Q: What does r²SCAN give for intermetallic Sr3Au9In2 in Immm?
A: The resistivity times mean free path along worst axis is 27.4 ×10⁻¹⁶ Ω m².

Task: estimate the r²SCAN result for C7H6FNO in P21/c.
Answer: r2SCAN gap without the coupling 3.92 eV

Q: What does r²SCAN give for BaZn in Pm-3m?
A: The shear modulus is 15.7 GPa, the Young's modulus is 38.4 GPa, the Poisson ratio is 0.22, the density is 4.96 g/cm³, the hydrostatic bulk modulus is 23.0 GPa and the universal anisotropy index is 0.12.

Task: estimate the r2SCAN+U result for Na2Mn2RhO6 (sodium manganese rhodium oxide) in C2/m.
Answer: formation energy -1.77 eV/atom

Task: estimate the r²SCAN result for MnCo2NiN (manganese cobalt nickel nitride) in P4/mmm.
Answer: field gradient Vzz (N) 0.01 ×10²¹ V/m²

Q: What does r²SCAN give for Cu2InSe3 (copper indium selenide) in Cc?
A: The nearest neighbours (Cu–Se) is 2.38 Å and the nearest neighbours (In–Se) is 2.59 Å.

Q: What does r2SCAN+U give for MgCoSnF6 (magnesium cobalt tin fluoride) in P312?
A: The energy above hull is 65 meV/atom, the density is 4.20 g/cm³ and the formation energy with spin-orbit coupling is -2.808 eV/atom.

Q: What does HSE06 give for K2Ni2CoO6 in C2/m?
A: The calculated band gap is 2.18 eV.

Task: estimate the r2SCAN+U result for Ba2FeRhO6 (barium iron rhodium oxide) in Fm-3m.
Answer: colour CIELAB (L*) 50, colour CIELAB (a*) 17, colour CIELAB (b*) -7 and colour CIELAB (C*) 18

Task: estimate the r²SCAN result for Y2Pd9Zn in P4/mmm.
Answer: absorption of a small sphere in water (400 to 700 nm) 11 μm²/μm³ and absorption of a small sphere in water (700 to 1350 nm) 7.1 μm²/μm³

Q: What does r²SCAN give for intermetallic Cu3Al in P4/mmm?
A: The resistivity times mean free path along worst axis is 7.82 ×10⁻¹⁶ Ω m².

Q: What does r²SCAN give for Sr3Ni2Zn2As4 (strontium nickel zinc arsenide) in P-3m1?
A: The mean Bader basin volume (Sr) is 18.9 Å³, the mean Bader basin volume (Ni) is 18.5 Å³, the mean Bader basin volume (Zn) is 15.2 Å³ and the mean Bader basin volume (As) is 29.0 Å³.

Task: estimate the r2SCAN+U result for BaMn2Ru4O11 (barium manganese ruthenium oxide) in C2/c.
Answer: magnetisation 0.11 T and spin polarisation at Fermi level 100 %

Q: What does r2SCAN+rVV10 give for Hg5Re2O10 (mercury rhenium oxide) in P21/c?
A: The gap slope with pressure is 8.6 meV/GPa, the calculated gap slope with log volume is -0.33 eV, the calculated least direct gap slope with log volume is -1.16 eV and the hydrostatic bulk modulus is 37.8 GPa.

Task: estimate the r2SCAN+rVV10 result for C16H18CdN12O2S2 in P-1.
Answer: formation energy -0.12 eV/atom

Q: What does r²SCAN give for HoNi2Ge2 in I4/mmm?
A: The interband ε2 (3 eV) is 9.8 and the interband ε2 (5 eV) is 9.0.

Task: estimate the r²SCAN result for FeCoGa in P-3m1.
Answer: formation energy -0.14 eV/atom

Q: What does r²SCAN give for intermetallic YPd4GaAl2 in R-3m?
A: The bulk modulus is 122 GPa.

Task: estimate the r2SCAN+rVV10 result for Np-237 Mossbauer data on RbLiNpTe3 (rubidium lithium neptunium telluride) in Cmcm.
Answer: isomer shift against NpAl2 (Np) 5 mm/s

Task: estimate the r²SCAN result for Ti8GaSb2 (titanium gallium antimonide) in C2/m.
Answer: states at the Fermi level per eV per atom of its element (Ti 3d) 0.62, states at the Fermi level per eV per atom of its element (Ga 4s) 0.005, states at the Fermi level per eV per atom of its element (Ga 4p) 0.11, states at the Fermi level per eV per atom of its element (Sb 5s) 0.010 and states at the Fermi level per eV per atom of its element (Sb 5p) 0.10

Q: What does r²SCAN give for VFe5Si4 (vanadium iron silicide) in P4/mmm?
A: The field gradient Vzz (V) is 3.17 ×10²¹ V/m², the field gradient's asymmetry (V) is 0.04, the quadrupole coupling size (V) is 3.98 MHz and the highest NQR line (V) is 0.853 MHz.

Task: estimate the r²SCAN result for intermetallic Sc2MgIn5 in Amm2.
Answer: interband ε2 (0.5 eV) 57, interband ε2 (0.75 eV) 60, interband ε2 (1 eV) 60, interband ε2 (1.25 eV) 47, interband ε2 (1.5 eV) 35 and interband ε2 (2 eV) 27

Q: What does r²SCAN give for La2PdCu6Al3 in P2/m?
A: The states at the Fermi level is 0.47 per eV per atom.

Task: estimate the r2SCAN+U shifted to the HSE06 gap result for scandium chromite in P213.
Answer: onset of direct absorption at 10 per μm 4.98 eV, direct absorption at 589 nm 0.00 per μm and efficiency of an ideal solar cell 0.5 μm thick by direct absorption 0.0 %